isolated Li atom on unsupported graphene with a divacancy whose rim has 4 C sites occupied by O, where the adatom comes to rest; r²SCAN+rVV10; net Bader charge of Li 0.91 e; closest Li–O distance 1.89 Å
single Li atom on free-standing monolayer 1H-MoS₂ with a single Mo vacancy, where the adatom comes to rest; r²SCAN+rVV10; net Bader charge of Li 0.89 e; Hirshfeld moment on Li 0.00 Bohr magnetons; total spin moment M_tot 1 Bohr magnetons; closest Li–S distance 2.27 Å